| compound | space group | case | functional | remark | work function Φ [eV] |
|---|---|---|---|---|---|
| tetragonal GaSn2Bi (1 1 0) surface | I-42d | 4.5 Å film | r2SCAN | doubtful | 4.15 |
| Mg3Y3Zn2Al | P-62m | (10-10) surface, 19.7 Å film | r2SCAN+SOC | - | 3.19 |
| tetragonal Co8Au (0 0 1) surface | I4/mmm | 7.1 Å film | r2SCAN | - | 4.47 |
| Pd6CuGa5 | P2/m | (001) surface, 6.1 Å film | HSE06 | - | 4.61 |